With HSE06, we obtain for C dangling bond back-bonded to three C atoms near the SiO$_2$/diamond(111) interface (0.9 Å into the diamond from interface 1) (remark: one site in one model; this method failed its lab check on Si and SiC) a transition level above valence band of diamond (0/-1) of 3.19 eV.